{"compound": "monoclinic ordered In0.375Ga0.125Al0.5As", "space_group": "Pm, no. 6", "system": "neutral V_{As} center (site 8 of 8), 32-atom simulation cell, with respect to the elemental phases", "method": "PBEsol+D3(BJ)", "remark": "doubtful: it includes the strain energy of another functional's geometry", "formation energy E_f [eV]": 3.0}
{"compound": "rhombohedral Ba2AuO2I", "space_group": "R-3m, no. 166", "system": "neutral I_{Au} center, 24-atom simulation cell, with respect to the elemental phases", "method": "SevenNet-0 (machine-learned potential)", "formation energy E_f [eV]": -0.4}
{"compound": "hexagonal V2Fe3Ge", "space_group": "P63/mmc, no. 194", "system": "neutral v_{V} center, 36-atom simulation cell, with respect to the elemental phases", "method": "PET-OMat-S (machine-learned potential)", "formation energy E_f [eV]": 2.6}
{"compound": "tetragonal ordered Cd0.8Zn0.2Te", "space_group": "I-4, no. 82", "system": "neutral V_{Te} center (next to 4 Cd), 30-atom simulation cell, with respect to the elemental phases", "method": "DFT-HSE06", "remark": "doubtful: it includes the strain energy of another functional's geometry", "formation energy E_f [eV]": 2.7}
{"compound": "tetragonal SrMg2InGe", "space_group": "I4mm, no. 107", "system": "neutral V_{Sr} center, 25-atom simulation cell, with respect to the elemental phases", "method": "TM", "remark": "doubtful: it includes the strain energy of another functional's geometry", "formation energy E_f [eV]": 3.1}
{"compound": "SrBi2ZrO6", "space_group": "R3", "system": "neutral Bi-on-Sr antisite, 40-atom cell, from the pure elements", "method": "r2SCAN+D3(BJ)", "formation energy E_f [eV]": 5.6}
{"compound": "Zr2Br5Cl", "space_group": "Amm2", "system": "neutral Zr vacancy, 32-atom cell, from the pure elements", "method": "DFT-r2SCAN", "remark": "doubtful: it includes the strain energy of another functional's geometry", "formation energy E_f [eV]": 1.8}
{"compound": "tetragonal ordered CdS0.25Se0.25Te0.5", "space_group": "P-4m2, no. 115", "system": "neutral Te_{Se} center, 32-atom simulation cell, with respect to the elemental phases", "method": "DFT-r2SCAN", "formation energy E_f [eV]": 0.4}
{"compound": "tetragonal ordered TiCoNiGa0.5Al0.5", "space_group": "P-4m2, no. 115", "system": "neutral V_{Al} center, 32-atom simulation cell, with respect to the elemental phases", "method": "DFT-r2SCAN", "formation energy E_f [eV]": 3.9}
{"compound": "rhombohedral Mg6In8Ga", "space_group": "R-3, no. 148", "system": "neutral In_{i} center, 30-atom simulation cell, with respect to the elemental phases", "method": "DFT-PBEsol", "formation energy E_f [eV]": 0.3}
{"compound": "monoclinic Nb3WSeTe7", "space_group": "Cm, no. 8", "system": "neutral V_{Te} center (site 3 of 7), 36-atom simulation cell, with respect to the elemental phases", "method": "TM", "remark": "doubtful: it includes the strain energy of another functional's geometry", "formation energy E_f [eV]": 2.9}
{"compound": "tetragonal Hf5Fe2Au", "space_group": "I4/mcm, no. 140", "system": "neutral Fe_{Au} center, 32-atom simulation cell, with respect to the elemental phases", "method": "AM05", "remark": "doubtful: it includes the strain energy of another functional's geometry", "formation energy E_f [eV]": 1.6}